Task: estimate the r2SCAN result for Nb6CoRu [Pm-3, #200].
Answer: mean Co spin moment together with the spin it induces in its surroundings 1.08 Bohr magnetons

Task: estimate the r2SCAN result for Mg3CoRh2Sn3 [P-62m].
Answer: mean Co spin moment together with the spin it induces in its surroundings 0.77 Bohr magnetons